Calculated properties

[r2SCAN] rhombohedral AgCu₃Se₂ (R3̄m, No. 166): ΔHf = -0.05 eV per atom
[PBE] rhombohedral Sc₃GaO₆ (R3̄, No. 148): ΔHf = -3.08 eV per atom
[WC] Sr2SnZrO6 (Fm-3m): directional harmonic mean hole mass ⟨1/mh*⟩⁻¹ = 1.221 mₑ
[PET-OMat-S (machine-learned potential)] rhombohedral ScGaZnO₄ (R3m, No. 160), -3% axial strain in the [112̄0] direction: strain energy = 6.069 meV/atom, uniaxial stress (tension positive) = -5.611 GPa
[PET-OMat-S (machine-learned potential)] trigonal InGaAlN₃ (P3m1, No. 156): lowest optical-branch frequency at the BZ center (negative for an imaginary mode) = 96.26 cm^-1
[PBE] PdTaNbS₆, 2D slab, uniaxially strained by +3% along a shortest lattice vector: in-plane transverse strain = -0.414 %
[PBE+D3(BJ)] Mo3ReS5Se3 (P3m1), +1.6% biaxial strain in the (0001) plane: DOS within ~0.4 eV of EF = 0.241 states/eV per atom, spin polarisation of the electronic states near the Fermi level = 15.48 %, strain energy = 5.764 meV/atom, mean in-plane stress (negative in compression) = 3.106 GPa
[PBEsol] tetragonal KLaHf₂O₆ (P4/mmm, No. 123), pressurized to 3 GPa (remark: without LO-TO splitting): highest Γ-point phonon frequency = 805 cm^-1